Q: What does r²SCAN give for the Σ43 (335)[1-10] symmetric tilt grain boundary in bcc Ta (remark: not checked against measurements)?
A: The work of cohesion of the perfect crystal across the grain-boundary planes is 5.89 J m-2.

Task: estimate the r²SCAN result for a Σ33 (225) symmetric [1-10] tilt grain boundary in fcc gold (remark: not checked against measurements).
Answer: work of cohesion of the perfect crystal across the grain-boundary planes 2.09 J m-2

Task: estimate the r²SCAN result for the Σ43 (335)[1-10] symmetric tilt grain boundary in fcc Ag (remark: not checked against measurements).
Answer: work of cohesion of the perfect crystal across the grain-boundary planes 2.04 J m-2

Task: estimate the r²SCAN result for the (40-45) twin boundary in WC-type TaN (remark: not checked against measurements).
Answer: work of cohesion of the perfect crystal across the grain-boundary planes 6.78 J m-2

Q: What does r²SCAN give for the Σ17 (223)[1-10] symmetric tilt boundary of a rock-salt HfN bicrystal (remark: not checked against measurements)?
A: The work of cohesion of the perfect crystal across the grain-boundary planes is 4.93 J m-2.

Q: What does r²SCAN give for the Σ31 (651)[-111] symmetric tilt grain boundary in bcc Fe (remark: not checked against measurements)?
A: The work of cohesion of the perfect crystal across the grain-boundary planes is 5.19 J m-2.

Task: estimate the r²SCAN result for the Σ13 (31-40)[0001] symmetric tilt grain boundary in hcp Hf (remark: not checked against measurements).
Answer: work of cohesion of the perfect crystal across the grain-boundary planes 4.11 J m-2

Q: What does r²SCAN give for the Σ41 (338)[1-10] symmetric tilt grain boundary in bcc Nb (remark: not checked against measurements)?
A: The work of cohesion of the perfect crystal across the grain-boundary planes is 5.11 J m-2.

Q: What does r²SCAN give for the symmetrical tilt grain boundary (20-25)[1-210] in hcp zirconium (remark: not checked against measurements)?
A: The work of cohesion of the perfect crystal across the grain-boundary planes is 3.69 J m-2.

Q: What does r²SCAN give for the Σ25 (710)[001] symmetric tilt grain boundary in β-Sn (remark: not checked against measurements)?
A: The work of cohesion of the perfect crystal across the grain-boundary planes is 0.92 J m-2.

Task: estimate the r²SCAN result for the Σ83 (119)[1-10] symmetric tilt grain boundary in diamond-cubic Si (remark: not checked against measurements).
Answer: work of cohesion of the perfect crystal across the grain-boundary planes 3.95 J m-2

Task: estimate the r²SCAN result for the Σ11 (332)[1-10] symmetric tilt grain boundary in rock-salt ZrN (remark: not checked against measurements).
Answer: work of cohesion of the perfect crystal across the grain-boundary planes 5.29 J m-2